Calculated properties

## monoclinic Ta2AlScO8 in P2/m, monoclinic, point defect Zn_Al, substitution level 1/4
r2SCAN+D3(BJ)-ATM results
remark: doubtful
net spin moment of the cell: 0.319 μB
largest spin moment on one atom: 0.019 μB

## trigonal AlFeNaH6 in P312, trigonal, point defect V_Fe^{0}, 72-atom supercell
PBEsol+SOC results
net spin moment of the cell: 2 μB
largest spin moment on one atom: 0.387 μB
largest orbital moment on one atom, in size: 0.203 μB

## cubic AlRuSr2O6 in Fm-3m, cubic, point defect V_Al^{0}, 40-atom supercell
N12 results
remark: not the ground state; doubtful: the moment doesn't fit the electron count, so bands are partly filled on this k-mesh
net spin moment of the cell: 5.553 μB
largest spin moment on one atom: 0.999 μB

## copper(III) fluoride, point defect Br_F in a sheet, substitution level 1/24
r2SCAN+D4 results
net spin moment of the cell: 16 μB
largest spin moment on one atom: 1.202 μB